First-principles data

Compound; Space group; System; Theory; Cleavage energy [J/m2]
monoclinic ZrTiI₄; Cm; 2D form, 1 monolayer; MACE-MPA-0+D3(BJ) (machine-learned potential); 0.32
trigonal MnS₂O₆F₂ (manganese(II) fluorosulfate); P3̄; 2D form, thickness of 3 layers; r²SCAN+rVV10; 0.20